First-principles data

PBEsol gives GeSi5 in Imm2 (+1% uniaxial strain along [001]) a volume of 20.6 Å³ per atom.

SevenNet-l3i5 (machine-learned potential) predicts that O6 Sn1 Sr2 Ti1 in I4/m, tetragonal has a volume of 13.0 Å³ per atom.

SevenNet-0 (machine-learned potential) gives Hf2 O8 Ta1 Zr1 in Pmm2, orthorhombic a volume of 11.2 Å³ per atom.

PET-MAD-S 1.6 (machine-learned potential) predicts that Nb3 O8 W1 in P2/m, monoclinic (ε_biax = +1% in the (001) plane) has a volume of 11.6 Å³ per atom.